- Ba2CdSe2F2 (space group P-4m2, no. 115): SevenNet-0+D3(BJ) (machine-learned potential) elastic modulus C44 25.43 GPa, Voigt-Reuss-Hill Poisson ratio ν_VRH 0.307, polycrystalline P-wave velocity 3.590 km/s, transverse sound velocity vt of the polycrystalline aggregate 1.894 km/s, Debye temperature from elastic wave velocities 215.4 K
- BaPdCuGa intermetallic (space group R3m, no. 160): SevenNet-0 (machine-learned potential) elastic modulus C44 11.67 GPa, Voigt-Reuss-Hill Poisson ratio ν_VRH 0.345, polycrystalline P-wave velocity 3.349 km/s, transverse sound velocity vt of the polycrystalline aggregate 1.629 km/s, Debye temperature from elastic wave velocities 189.7 K
- niobium manganese carbide (NbMnC) (space group P-62m, no. 189): PET-OMat-S (machine-learned potential) elastic modulus C44 193.8 GPa, Voigt-Reuss-Hill Poisson ratio ν_VRH 0.261, polycrystalline P-wave velocity 7.841 km/s, transverse sound velocity vt of the polycrystalline aggregate 4.456 km/s, Debye temperature from elastic wave velocities 671.1 K
- CrSn3 (space group I4/mmm): PET-OMat-S (machine-learned potential) elastic modulus C44 6.47 GPa, Voigt-Reuss-Hill Poisson ratio ν_VRH 0.413, polycrystalline P-wave velocity 3.123 km/s, transverse sound velocity vt of the polycrystalline aggregate 1.204 km/s, Debye temperature from elastic wave velocities 139.9 K
- hafnium niobium indium carbide (HfNbInC) (space group P-3m1, no. 164): MACE-MPA-0 (machine-learned potential) elastic modulus C44 85.72 GPa, Voigt-Reuss-Hill Poisson ratio ν_VRH 0.259, polycrystalline P-wave velocity 5.270 km/s, transverse sound velocity vt of the polycrystalline aggregate 3.004 km/s, Debye temperature from elastic wave velocities 386.5 K
- Ga4B3N7 (space group R3m, no. 160): PET-OMat-S (machine-learned potential) elastic modulus C44 110.3 GPa, Voigt-Reuss-Hill Poisson ratio ν_VRH 0.314, Vickers hardness predicted by an empirical model 13.81 GPa, polycrystalline P-wave velocity 8.006 km/s, transverse sound velocity vt of the polycrystalline aggregate 4.168 km/s, Debye temperature from elastic wave velocities 662.2 K
- Hg2Be4SeTe5 (space group P3m1, no. 156): PBEsol elastic modulus C44 18.92 GPa, Voigt-Reuss-Hill Poisson ratio ν_VRH 0.309, polycrystalline P-wave velocity 3.610 km/s, transverse sound velocity vt of the polycrystalline aggregate 1.898 km/s, Debye temperature from elastic wave velocities 215.9 K
- FeNi2Ag intermetallic (space group P4/mmm, no. 123): SevenNet-0 (machine-learned potential) (remark: doubtful: it relaxed to a cell whose proportions differ from the given one's by over 8%) elastic modulus C44 71.67 GPa, Voigt-Reuss-Hill Poisson ratio ν_VRH 0.298, polycrystalline P-wave velocity 4.166 km/s, transverse sound velocity vt of the polycrystalline aggregate 2.236 km/s, Debye temperature from elastic wave velocities 316.3 K
- ordered MnS0.75Se0.25 (space group P3m1, no. 156): SevenNet-l3i5 (machine-learned potential) elastic modulus C44 13.00 GPa, Voigt-Reuss-Hill Poisson ratio ν_VRH 0.405, polycrystalline P-wave velocity 4.898 km/s, transverse sound velocity vt of the polycrystalline aggregate 1.959 km/s, Debye temperature from elastic wave velocities 230.9 K
- La2Ga2ZnCd (space group P-3m1): MACE-MPA-0 (machine-learned potential) elastic modulus C44 41.07 GPa, Voigt-Reuss-Hill Poisson ratio ν_VRH 0.220, polycrystalline P-wave velocity 3.738 km/s, transverse sound velocity vt of the polycrystalline aggregate 2.240 km/s, Debye temperature from elastic wave velocities 255.1 K
- tantalum indium carbide (Ta2In2C) (space group R-3m, no. 166): PET-OMAD-S (machine-learned potential) elastic modulus C44 66.01 GPa, Voigt-Reuss-Hill Poisson ratio ν_VRH 0.280, polycrystalline P-wave velocity 4.396 km/s, transverse sound velocity vt of the polycrystalline aggregate 2.431 km/s, Debye temperature from elastic wave velocities 312.9 K
- CaMn3SiGe3O12 (space group R-3, no. 148): PET-OMat-S (machine-learned potential) (remark: not the ground state) elastic modulus C44 102.1 GPa, Voigt-Reuss-Hill Poisson ratio ν_VRH 0.257, polycrystalline P-wave velocity 7.924 km/s, transverse sound velocity vt of the polycrystalline aggregate 4.530 km/s, Debye temperature from elastic wave velocities 695.0 K